First-principles data

CaRuCl<sub>6</sub> in C2/m by r2SCAN+rVV10 shifted to the HSE06 gap -> calculated offset of the absorption onset above the band gap 0.02 eV, direct absorption onset at α = 10 μm⁻¹ 3.22 eV, α<sub>dir</sub>(589 nm) 2.5 per μm, η<sub>max</sub> of an ideal 0.5 μm thick solar cell (direct transitions only) 16.8 %
Tl<sub>2</sub>CeUS<sub>4</sub> in P2/m by r2SCAN+rVV10 shifted to the HSE06 gap -> calculated offset of the absorption onset above the band gap 0.10 eV, direct absorption onset at α = 10 μm⁻¹ 1.65 eV, α<sub>dir</sub>(589 nm) 19 per μm, η<sub>max</sub> of an ideal 0.5 μm thick solar cell (direct transitions only) 29.3 %
Ga<sub>2</sub>CrPuO<sub>8</sub> in Cmmm by r2SCAN shifted to the HSE06 gap -> calculated offset of the absorption onset above the band gap 0.56 eV, direct absorption onset at α = 10 μm⁻¹ 2.97 eV, α<sub>dir</sub>(589 nm) 0.00 per μm, η<sub>max</sub> of an ideal 0.5 μm thick solar cell (direct transitions only) 11.8 %
Zn3FeCr8S16 in R3m by r2SCAN shifted to the HSE06 gap -> calculated offset of the absorption onset above the band gap 0.13 eV, direct absorption onset at α = 10 μm⁻¹ 2.19 eV, α<sub>dir</sub>(589 nm) 4.7 per μm, η<sub>max</sub> of an ideal 0.5 μm thick solar cell (direct transitions only) 19.3 %
Bi<sub>2</sub>AlTe<sub>2</sub>BrCl<sub>4</sub> in C2/c by r2SCAN+rVV10 shifted to the HSE06 gap -> calculated offset of the absorption onset above the band gap 0.48 eV, direct absorption onset at α = 10 μm⁻¹ 2.69 eV, α<sub>dir</sub>(589 nm) 2.2 per μm, η<sub>max</sub> of an ideal 0.5 μm thick solar cell (direct transitions only) 15.3 %
Ba<sub>3</sub>Si<sub>2</sub>As<sub>4</sub> in C2/c by r2SCAN+rVV10 shifted to the HSE06 gap -> calculated offset of the absorption onset above the band gap 0.27 eV, direct absorption onset at α = 10 μm⁻¹ 1.63 eV, α<sub>dir</sub>(589 nm) 22 per μm, η<sub>max</sub> of an ideal 0.5 μm thick solar cell (direct transitions only) 17.8 %
RbTlFe<sub>2</sub>I<sub>8</sub> in C2/m by r2SCAN+U+rVV10 shifted to the HSE06 gap -> calculated offset of the absorption onset above the band gap 0.07 eV, direct absorption onset at α = 10 μm⁻¹ 2.37 eV, α<sub>dir</sub>(589 nm) 0.00 per μm, η<sub>max</sub> of an ideal 0.5 μm thick solar cell (direct transitions only) 17.1 %
KAuSe<sub>2</sub> in P4/mbm by r2SCAN+rVV10 shifted to the HSE06 gap -> calculated offset of the absorption onset above the band gap 0.52 eV, direct absorption onset at α = 10 μm⁻¹ 2.40 eV, α<sub>dir</sub>(589 nm) 0.97 per μm, η<sub>max</sub> of an ideal 0.5 μm thick solar cell (direct transitions only) 15.7 %
Sb2O5 in Cmmm by r2SCAN shifted to the HSE06 gap -> calculated offset of the absorption onset above the band gap 0.88 eV, direct absorption onset at α = 10 μm⁻¹ 4.45 eV, α<sub>dir</sub>(589 nm) 0.51 per μm, η<sub>max</sub> of an ideal 0.5 μm thick solar cell (direct transitions only) 9.9 %
CuRhS2 in R-3m by r2SCAN shifted to the HSE06 gap -> calculated offset of the absorption onset above the band gap 0.57 eV, direct absorption onset at α = 10 μm⁻¹ 2.34 eV, α<sub>dir</sub>(589 nm) 0.00 per μm, η<sub>max</sub> of an ideal 0.5 μm thick solar cell (direct transitions only) 12.5 %
HoY<sub>2</sub>N<sub>3</sub> in P-3m1 by r2SCAN shifted to the HSE06 gap (remark: 4f levels left out) -> calculated offset of the absorption onset above the band gap 0.46 eV, direct absorption onset at α = 10 μm⁻¹ 1.61 eV, α<sub>dir</sub>(589 nm) 19 per μm, η<sub>max</sub> of an ideal 0.5 μm thick solar cell (direct transitions only) 19.5 %
IrSCl in P3m1 by r2SCAN shifted to the HSE06 gap+SOC -> calculated offset of the absorption onset above the band gap 0.12 eV, direct absorption onset at α = 10 μm⁻¹ 2.68 eV, α<sub>dir</sub>(589 nm) 0.00 per μm, η<sub>max</sub> of an ideal 0.5 μm thick solar cell (direct transitions only) 13.4 %
CaAg2SnS4 in I-42m by r2SCAN+rVV10 shifted to the HSE06 gap -> calculated offset of the absorption onset above the band gap 0.03 eV, direct absorption onset at α = 10 μm⁻¹ 3.05 eV, α<sub>dir</sub>(589 nm) 0.37 per μm, η<sub>max</sub> of an ideal 0.5 μm thick solar cell (direct transitions only) 19.5 %
Na<sub>3</sub>Sr<sub>3</sub>GaP<sub>4</sub> in P6<sub>3</sub>mc by r2SCAN+rVV10 shifted to the HSE06 gap -> calculated offset of the absorption onset above the band gap 0.21 eV, direct absorption onset at α = 10 μm⁻¹ 2.75 eV, α<sub>dir</sub>(589 nm) 2.5 per μm, η<sub>max</sub> of an ideal 0.5 μm thick solar cell (direct transitions only) 26.7 %
Pb<sub>2</sub>CuCl<sub>6</sub> in P2<sub>1</sub>/c by r2SCAN+rVV10 shifted to the HSE06 gap -> calculated offset of the absorption onset above the band gap 0.06 eV, direct absorption onset at α = 10 μm⁻¹ 3.73 eV, α<sub>dir</sub>(589 nm) 0.00 per μm, η<sub>max</sub> of an ideal 0.5 μm thick solar cell (direct transitions only) 5.5 %
MgZn<sub>2</sub>CrN<sub>4</sub> in Pmn2<sub>1</sub> by r2SCAN shifted to the HSE06 gap -> calculated offset of the absorption onset above the band gap 0.41 eV, direct absorption onset at α = 10 μm⁻¹ 2.71 eV, α<sub>dir</sub>(589 nm) 0.00 per μm, η<sub>max</sub> of an ideal 0.5 μm thick solar cell (direct transitions only) 8.0 %